When the gas-phase dissociative ionization e⁻ + nHexNH2 → NH2CH2CH2CH2CH2 + C2H5⁺ + 2 e⁻ (parent molecule: hexylamine) is calculated with PBE0-D3(BJ)//ωB97X-D3(BJ), the thermochemical threshold E_th(0 K) is 11.76 eV.
When dissociative ionization of gas-phase GaF2I by electron impact to give GaFI⁺ + F + 2e⁻ is calculated with B2GP-PLYP-D3(BJ)//ωB97X-D3(BJ) (remark: not checked against measurements), the thermochemical threshold E_th(0 K) is 13.15 eV.
When the gas-phase dissociative ionization e⁻ + AlCl2(OMe) → AlCl2⁺ + OCH3 + 2 e⁻ is calculated with ωB97M-V//ωB97X-D3(BJ) (remark: not checked against measurements), the thermochemical threshold E_th(0 K) is 12.58 eV.
We ran ωB97M-V//ωB97X-D3(BJ) on the gas-phase dissociative electron attachment e⁻ + RuCp(dmpd) → RuCp⁻ + dmpd (dmpd: 2,4-dimethylpentadienyl) (remark: not checked against measurements; the double hybrid and the other functionals disagree; a ground state's spin is unsure) and found that its thermochemical threshold E_th(0 K) is 4.59 eV.
We ran r²SCAN-D4//ωB97X-D3(BJ) on the process FeOBr2(g) + e⁻ → FeBr2(g) + O⁺(g) + 2e⁻ (remark: not checked against measurements; the double hybrid and the other functionals disagree) and found that its thermochemical threshold E_th(0 K) is 17.04 eV.
When H atom elimination from CHFClBr upon gas-phase electron capture to leave the CFClBr⁻ anion is calculated with ωB97M-V//ωB97X-D3(BJ) (remark: not checked against measurements), the thermochemical threshold E_th(0 K) is 1.91 eV.
When the gas-phase dissociative ionization e⁻ + ZnH(vinyl) → ZnH⁺ + C2H3 + 2 e⁻ is calculated with ωB97M-V//ωB97X-D3(BJ) (remark: not checked against measurements), the thermochemical threshold E_th(0 K) is 11.28 eV.
We ran ωB97M-V//ωB97X-D3(BJ) on the gas-phase dissociative electron attachment e⁻ + ZnMeBr → ZnMe + Br⁻ (remark: not checked against measurements) and found that its thermochemical threshold E_th(0 K) is 0.84 eV.
We ran ωB97M-V//ωB97X-D3(BJ) on dissociative electron attachment to gas-phase WCl5(SH) producing WCl5⁻ and SH (remark: not checked against measurements; far from the other functionals) and found that its thermochemical threshold E_th(0 K) is -2.46 eV.
We ran ωB97M-V//ωB97X-D3(BJ) on the gas-phase dissociative electron attachment e⁻ + 1-C4H8 → allyl⁻ + CH3 (parent molecule: 1-butene, allyl: allyl radical) (remark: not checked against measurements) and found that its thermochemical threshold E_th(0 K) is 2.69 eV.
We ran PBE0-D3(BJ)//ωB97X-D3(BJ) on the gas-phase dissociative electron attachment e⁻ + PHF2 → PHF + F⁻ (remark: not checked against measurements) and found that its thermochemical threshold E_th(0 K) is 1.80 eV.
When the gas-phase dissociative ionization e⁻ + GaS → Ga + S⁺ + 2 e⁻ is calculated with B2GP-PLYP-D3(BJ)//ωB97X-D3(BJ) (remark: not checked against measurements), the thermochemical threshold E_th(0 K) is 13.83 eV.
When the gas-phase dissociative electron attachment e⁻ + Ge(NHMe)(NEtMe) → Ge(NEtMe)⁻ + NHMe is calculated with ωB97M-V//ωB97X-D3(BJ) (remark: not checked against measurements; a ground state's spin is unsure), the thermochemical threshold E_th(0 K) is 3.00 eV.
When the gas-phase dissociative electron attachment e⁻ + MeNH2 → CH2NH2⁻ + H (parent molecule: methylamine) is calculated with CCSD(T)//ωB97X-D3(BJ) (remark: not checked against measurements), the thermochemical threshold E_th(0 K) is 4.44 eV.
When the gas-phase dissociative electron attachment e⁻ + SiF3(OEt) → SiF2(OEt) + F⁻ is calculated with r²SCAN-D4//ωB97X-D3(BJ) (remark: not checked against measurements), the thermochemical threshold E_th(0 K) is 3.58 eV.
When the gas-phase dissociative ionization e⁻ + Hdmpd → CH3CCHC(CH2)CH3⁺ (rearranged) + CH3 + 2 e⁻ (parent molecule: 2,4-dimethyl-1,3-pentadiene) is calculated with CCSD(T)//ωB97X-D3(BJ), the thermochemical threshold E_th(0 K) is 10.10 eV.
We ran ωB97M-V//ωB97X-D3(BJ) on dissociative ionization of gas-phase HfCl(NH2)2 by electron impact to give Hf(NH2)2⁺ + Cl + 2e⁻ (remark: not checked against measurements) and found that its thermochemical threshold E_th(0 K) is 11.51 eV.
When dissociative ionization of gas-phase C2F3I by electron impact to give CF2CI⁺ + F + 2e⁻ (parent molecule: trifluoroiodoethylene) is calculated with CCSD(T)//ωB97X-D3(BJ), the thermochemical threshold E_th(0 K) is 13.67 eV.
We ran ωB97M-V//ωB97X-D3(BJ) on electron ionization of gaseous Ni(CO)4 with neutral loss of Ni(CO)3 to leave CO⁺ and 2 free electrons (remark: not checked against measurements) and found that its thermochemical threshold E_th(0 K) is 15.19 eV.
When dissociative attachment of a free electron to an isolated SrS molecule producing Sr and S⁻ is calculated with CCSD(T)//ωB97X-D3(BJ) (remark: not checked against measurements), the thermochemical threshold E_th(0 K) is 1.29 eV.
When the gas-phase dissociative electron attachment e⁻ + Zr(OMe) → Zr⁻ + OCH3 is calculated with r²SCAN-D4//ωB97X-D3(BJ) (remark: not checked against measurements; an atom's spin-orbit lowering may be too small), the thermochemical threshold E_th(0 K) is 4.02 eV.
We ran B2GP-PLYP-D3(BJ)//ωB97X-D3(BJ) on the gas-phase ion-pair formation e⁻ + Si(OH)(OtBu)3 → Si(OH)(OtBu)2⁺ + OtBu⁻ + e⁻ (remark: not checked against measurements) and found that its thermochemical threshold E_th(0 K) is 9.26 eV.
When the gas-phase dissociative electron attachment e⁻ + InH2(OH) → InH2⁻ + OH is calculated with CCSD(T)//ωB97X-D3(BJ) (remark: not checked against measurements), the thermochemical threshold E_th(0 K) is 2.58 eV.
When the gas-phase ion-pair formation e⁻ + ZnMe(OtBu) → ZnMe⁻ + OtBu⁺ (rearranged) + e⁻ is calculated with r²SCAN-D4//ωB97X-D3(BJ) (remark: not checked against measurements), the thermochemical threshold E_th(0 K) is 8.88 eV.
When the gas-phase dissociative electron attachment e⁻ + PdCp(allyl) → Pd(allyl)⁻ (rearranged) + Cp is calculated with ωB97M-V//ωB97X-D3(BJ) (remark: not checked against measurements), the thermochemical threshold E_th(0 K) is 2.25 eV.
We ran ωB97M-V//ωB97X-D3(BJ) on dissociative ionization of gas-phase SiCl(OH) by electron impact to give Si(OH)⁺ + Cl + 2e⁻ (remark: not checked against measurements) and found that its thermochemical threshold E_th(0 K) is 11.16 eV.
We ran ωB97M-V//ωB97X-D3(BJ) on the gas-phase dissociative ionization e⁻ + Et2S2 → CH3CH2SS⁺ + C2H5 + 2 e⁻ (parent molecule: diethyl disulfide) (remark: not checked against measurements) and found that its thermochemical threshold E_th(0 K) is 10.89 eV.
We ran PBE0-D3(BJ)//ωB97X-D3(BJ) on the gas-phase dissociative electron attachment e⁻ + CF3CH=CHF → CF3 + CHF=CH⁻ (parent molecule: (E)-1,3,3,3-tetrafluoropropene) (remark: not checked against measurements) and found that its thermochemical threshold E_th(0 K) is 3.23 eV.
We ran PBE0-D3(BJ)//ωB97X-D3(BJ) on the gas-phase dissociative ionization e⁻ + PCl2(OEt) → PCl2 + OEt⁺ (rearranged) + 2 e⁻ (remark: not checked against measurements) and found that its thermochemical threshold E_th(0 K) is 9.91 eV.
When the process AlOBr(g) + e⁻ → AlO(g) + Br⁺(g) + 2e⁻ is calculated with B2GP-PLYP-D3(BJ)//ωB97X-D3(BJ) (remark: not checked against measurements), the thermochemical threshold E_th(0 K) is 15.54 eV.
We ran r²SCAN-D4//ωB97X-D3(BJ) on the gas-phase dissociative ionization e⁻ + GaH2(NMe2) → GaH(NMe2)⁺ + H + 2 e⁻ (remark: not checked against measurements) and found that its thermochemical threshold E_th(0 K) is 10.05 eV.
We ran r²SCAN-D4//ωB97X-D3(BJ) on dissociative ionization of gas-phase NbO(OH)3 by electron impact to give Nb(OH)3⁺ + O + 2e⁻ (remark: not checked against measurements) and found that its thermochemical threshold E_th(0 K) is 14.26 eV.